{"compound": "tetragonal AgMn2GeTe4", "space_group": "I-42m, no. 121", "method": "r²SCAN+rVV10", "average Bader volume of Ag [Å^3]": 25.3, "average Bader volume of Mn [Å^3]": 17.3, "average Bader volume of Ge [Å^3]": 22.8, "average Bader volume of Te [Å^3]": 41.8}
{"compound": "Ba4Fe3MoO12", "space_group": "P4/mmm", "method": "r²SCAN+U", "average Bader volume of Ba [Å^3]": 20.5, "average Bader volume of Fe [Å^3]": 7.6, "average Bader volume of Mo [Å^3]": 8.2, "average Bader volume of O [Å^3]": 12.2}
{"compound": "orthorhombic SmPtSn", "space_group": "Pnma, no. 62", "method": "DFT (r2SCAN)", "average Bader volume of Sm [Å^3]": 18.7, "average Bader volume of Pt [Å^3]": 27.1, "average Bader volume of Sn [Å^3]": 21.9}
{"compound": "Ca2LaGa6", "space_group": "P6/mmm", "method": "DFT (r2SCAN)", "average Bader volume of Ca [Å^3]": 15.3, "average Bader volume of La [Å^3]": 24.3, "average Bader volume of Ga [Å^3]": 25.8}